Calculated properties

- Hf2V3Ir [R-3m]: r²SCAN maximum phonon energy 44 meV
- MgB [R-3m]: r²SCAN maximum phonon energy 100 meV
- Y₄PdGa₁₂ [Im-3m]: r²SCAN maximum phonon energy 27 meV
- A15 Mo₃Al: r²SCAN maximum phonon energy 44 meV
- Pd5ZnSe [P4/mmm]: r²SCAN maximum phonon energy 31 meV
- Ti5Al2C3 [R-3m]: r²SCAN maximum phonon energy 88 meV
- BaNi₂Ge [Pmmn]: r²SCAN maximum phonon energy 36 meV
- Nb₃Au₂ [I4/mmm]: r²SCAN maximum phonon energy 31 meV